Computed values

According to HISS, orthorhombic La₂AuGe (lanthanum gold germanide) (Amm2) (with the lattice vectors of La₂RhGe) has a DOS near E_F (about ±0.2 eV) of 0.537 states/eV per atom and an average Fermi velocity of 4.247 10⁵ m/s.
At the HISS+SOC level, tetragonal Mo-Zn-Al compound MoZn₂Al (P4/mmm) shows a DOS near E_F (about ±0.2 eV) of 0.332 states/eV per atom and an average Fermi velocity of 5.981 10⁵ m/s.
At the r2SCAN level, tetragonal W-Cu-Al compound W₂CuAl₅ (P4/mmm) shows a DOS near E_F (about ±0.2 eV) of 0.094 states/eV per atom.
At the r2SCAN level, orthorhombic La-Ni-Zn compound La₂NiZn (Amm2) (under an applied pressure of 3 GPa) shows a DOS near E_F (about ±0.2 eV) of 0.916 states/eV per atom and an average Fermi velocity of 2.585 10⁵ m/s.